Q: What does rev-vdW-DF2 give for PtZrSe₃Te (Cm, No. 8)?
A: The DOS near E_F (about ±0.4 eV) is 0.275 states/eV per atom.

Task: estimate the PBEsol result for VNb₃TaN₅ (P3m1, No. 156).
Answer: DOS near E_F (about ±0.4 eV) 0.182 states/eV per atom